{"formula": "CoCuRbSe3", "sg": "No. 11", "xc": "r2SCAN", "colour CIELAB (L*)": 68, "colour CIELAB (a*)": -3, "colour CIELAB (b*)": 3, "colour CIELAB (C*)": 4}
{"formula": "In9Au2Ba3", "sg": "No. 71", "xc": "r2SCAN", "colour CIELAB (L*)": 83, "colour CIELAB (a*)": 0.00, "colour CIELAB (b*)": 0.00, "colour CIELAB (C*)": 0.00}
{"formula": "AuHf2ScN", "sg": "No. 123", "xc": "r2SCAN", "colour CIELAB (L*)": 76, "colour CIELAB (a*)": -2, "colour CIELAB (b*)": -4, "colour CIELAB (C*)": 5}
{"formula": "La4Ni2Hg3", "sg": "P2/m", "xc": "r2SCAN", "colour CIELAB (L*)": 80, "colour CIELAB (a*)": -1, "colour CIELAB (b*)": 6, "colour CIELAB (C*)": 7}
{"formula": "Nb10C7", "sg": "No. 12", "xc": "r2SCAN", "colour CIELAB (L*)": 78, "colour CIELAB (a*)": -1, "colour CIELAB (b*)": 1, "colour CIELAB (C*)": 1}
{"formula": "InCu6Ge", "sg": "No. 187", "xc": "r2SCAN", "colour CIELAB (L*)": 87, "colour CIELAB (a*)": -4, "colour CIELAB (b*)": 14, "colour CIELAB (C*)": 14}
{"formula": "Sc4SbAs2Se", "sg": "No. 10", "xc": "r2SCAN", "colour CIELAB (L*)": 67, "colour CIELAB (a*)": 1, "colour CIELAB (b*)": -2, "colour CIELAB (C*)": 2}
{"formula": "Al5PtSc", "sg": "No. 123", "xc": "r2SCAN", "colour CIELAB (L*)": 80, "colour CIELAB (a*)": -4, "colour CIELAB (b*)": 1, "colour CIELAB (C*)": 4}
{"formula": "HfZrMnCo", "sg": "F-43m", "xc": "r2SCAN", "colour CIELAB (L*)": 76, "colour CIELAB (a*)": -1, "colour CIELAB (b*)": -1, "colour CIELAB (C*)": 1}
{"formula": "Co2Ta3Zr", "sg": "No. 42", "xc": "r2SCAN", "colour CIELAB (L*)": 81, "colour CIELAB (a*)": 2, "colour CIELAB (b*)": 2, "colour CIELAB (C*)": 3}
{"formula": "Ga4ZrY", "sg": "No. 119", "xc": "r2SCAN", "colour CIELAB (L*)": 75, "colour CIELAB (a*)": 0.00, "colour CIELAB (b*)": 2, "colour CIELAB (C*)": 2}
{"formula": "Sn4AuRh2", "sg": "No. 166", "xc": "r2SCAN", "colour CIELAB (L*)": 77, "colour CIELAB (a*)": 2, "colour CIELAB (b*)": -3, "colour CIELAB (C*)": 4}
{"formula": "V6P2N", "sg": "No. 12", "xc": "r2SCAN", "colour CIELAB (L*)": 80, "colour CIELAB (a*)": 1, "colour CIELAB (b*)": 2, "colour CIELAB (C*)": 2}
{"formula": "AlZn2Ir2NiZr3", "sg": "No. 38", "xc": "r2SCAN", "colour CIELAB (L*)": 80, "colour CIELAB (a*)": -2, "colour CIELAB (b*)": 2, "colour CIELAB (C*)": 3}
{"formula": "Hf2TiZn", "sg": "P4/mmm", "xc": "r2SCAN", "colour CIELAB (L*)": 75, "colour CIELAB (a*)": 1, "colour CIELAB (b*)": -1, "colour CIELAB (C*)": 2}
{"formula": "AuCu2Pt8", "sg": "No. 12", "xc": "r2SCAN", "colour CIELAB (L*)": 88, "colour CIELAB (a*)": 0.00, "colour CIELAB (b*)": 4, "colour CIELAB (C*)": 4}
{"formula": "MoTiAs", "sg": "No. 189", "xc": "r2SCAN", "colour CIELAB (L*)": 81, "colour CIELAB (a*)": 1, "colour CIELAB (b*)": 1, "colour CIELAB (C*)": 2}
{"formula": "PtNiSrSi2", "sg": "No. 119", "xc": "r2SCAN", "colour CIELAB (L*)": 68, "colour CIELAB (a*)": 9, "colour CIELAB (b*)": 1, "colour CIELAB (C*)": 9}
{"formula": "Ag2Pd3Y", "sg": "No. 65", "xc": "r2SCAN", "colour CIELAB (L*)": 74, "colour CIELAB (a*)": 2, "colour CIELAB (b*)": 0.00, "colour CIELAB (C*)": 2}
{"formula": "Sc8Ni2Ru", "sg": "C2/m", "xc": "r2SCAN", "colour CIELAB (L*)": 74, "colour CIELAB (a*)": 3, "colour CIELAB (b*)": 0.00, "colour CIELAB (C*)": 3}
{"formula": "CaNb4O6", "sg": "P4/mmm", "xc": "r2SCAN", "colour CIELAB (L*)": 72, "colour CIELAB (a*)": -6, "colour CIELAB (b*)": 13, "colour CIELAB (C*)": 14}
{"formula": "In2Y", "sg": "No. 191", "xc": "r2SCAN", "colour CIELAB (L*)": 81, "colour CIELAB (a*)": -3, "colour CIELAB (b*)": 3, "colour CIELAB (C*)": 4}
{"formula": "Al7Pd", "sg": "No. 63", "xc": "r2SCAN", "colour CIELAB (L*)": 94, "colour CIELAB (a*)": 0.00, "colour CIELAB (b*)": 0.00, "colour CIELAB (C*)": 0.00}
{"formula": "Ag2RhY", "sg": "No. 123", "xc": "r2SCAN", "colour CIELAB (L*)": 81, "colour CIELAB (a*)": 1, "colour CIELAB (b*)": 3, "colour CIELAB (C*)": 3}
{"formula": "CrRh2", "sg": "I4/mmm", "xc": "r2SCAN", "colour CIELAB (L*)": 87, "colour CIELAB (a*)": -1, "colour CIELAB (b*)": 3, "colour CIELAB (C*)": 3}
{"formula": "ZnPtYb", "sg": "No. 62", "xc": "r2SCAN", "colour CIELAB (L*)": 80, "colour CIELAB (a*)": 1, "colour CIELAB (b*)": 6, "colour CIELAB (C*)": 6}
{"formula": "Ag2Mg5Sc4", "sg": "No. 10", "xc": "r2SCAN", "colour CIELAB (L*)": 82, "colour CIELAB (a*)": 0.00, "colour CIELAB (b*)": 5, "colour CIELAB (C*)": 5}
{"formula": "ZrFeCoSn", "sg": "F-43m", "xc": "r2SCAN", "colour CIELAB (L*)": 72, "colour CIELAB (a*)": 1, "colour CIELAB (b*)": -5, "colour CIELAB (C*)": 5}
{"formula": "AlGa4Pd3Sr2", "sg": "No. 115", "xc": "r2SCAN", "colour CIELAB (L*)": 82, "colour CIELAB (a*)": 3, "colour CIELAB (b*)": 4, "colour CIELAB (C*)": 5}
{"formula": "Pd2SrSi2", "sg": "No. 139", "xc": "r2SCAN", "colour CIELAB (L*)": 80, "colour CIELAB (a*)": 2, "colour CIELAB (b*)": 20, "colour CIELAB (C*)": 20}
{"formula": "In3ScCa2", "sg": "No. 65", "xc": "r2SCAN", "colour CIELAB (L*)": 82, "colour CIELAB (a*)": -2, "colour CIELAB (b*)": 1, "colour CIELAB (C*)": 2}
{"formula": "AuZr5Sb3", "sg": "No. 193", "xc": "r2SCAN", "colour CIELAB (L*)": 75, "colour CIELAB (a*)": 0.00, "colour CIELAB (b*)": 7, "colour CIELAB (C*)": 7}